Calculated properties

At the r²SCAN level, the (10-10) surface of Cs₅RbCl₆ (space group P-3m1) (12.6 Å slab) shows an E_vac − E_CBM of 1.61 eV.
At the PET-OMAD-S+D3(BJ) (machine-learned potential) level, Ga₂SeS (space group P-3m1) shows a ΔEf of -0.62 eV atom⁻¹.
At the HSE level, a nanosheet of BAs (space group P6₃/mmc) (3 ML) shows an ionization potential of 5.24 eV.
At the optB86b-vdW level, a neutral native titanium interstitial in B3 TiC (titanium-rich, 54 atoms/cell) (remark: doubtful: it includes the strain energy of another functional's geometry) shows a formation energy of 1.15 eV.
According to DFT-LDA, the (10-10) surface of 4H-SiC (H-terminated 8.0 Å slab) has an E_vac − E_CBM of 2.20 eV.
According to PET-MAD-S 1.6 (machine-learned potential), the (11-20) surface of Pb₃SSeTe (space group P3m1) (8.9 Å slab) has a specific surface energy of 0.26 J/m^2.
According to r2SCAN+D3(BJ), the (11-20) surface of Al₃PAs₂ (space group P3m1) (7.9 Å slab) has a computed band-gap energy of 1.50 eV.
According to GGA-PBEsol, β-Sn (space group I41/amd) has an out-of-plane (c-axis) ρλ product of 9.220 10⁻¹⁶ Ω m².
At the HSE level, spinel CdAl₂S₄ shows a computed max. energy gap near EF of 3.553 eV and a computed electronic gap between occupied and empty levels of 3.553 eV. In the lab, CdAl2S4 (tetragonal, I-4) shows a band gap of 4.2 eV (approximate).
According to PW91, Y₅InN₆ (space group C2/m) (remark: doubtful: it includes the strain energy of another functional's geometry) has a ΔEf of -1.43 eV atom⁻¹.
At the GGA-PBE level, ScAl₂InN₄ (space group Cmmm) (remark: doubtful: the cell and its end members may not have kept one structure) shows a Sc₃InN₄–Al₃InN₄ mixing energy (Cmmm endmembers as reference) of 120.1 meV atom⁻¹.
At the DFT-LDA level, neutral antisite gallium on the yttrium sublattice in Y₆AlGaC₂ (space group Fm-3m) (periodic cell with 30 atoms) shows a computed electronic gap between occupied and empty levels of 0.000 eV.